DFT results

We ran r2SCAN ΔSCF on r2SCAN+rVV10 geometries on an N atom (in C6H18HfN3; bonded to 2 C and Hf, and to Ti of the surface; one of 2 alike) of the adsorbed product of the step Hf(NMe2)4 → Hf(NMe2)3* + NMe2* on pristine TiN(100) (surface coverage 0.86 nm⁻²) (remark: not checked against measurements; the program warned about the relaxation's electronic state; the product may have lower forms) and found that its initial-state part of the N 1s shift (relative to N bonded to 2 C and Hf in gaseous Hf(NMe2)4, after adding the adsorbate-free surface's work function) is 1.04 eV.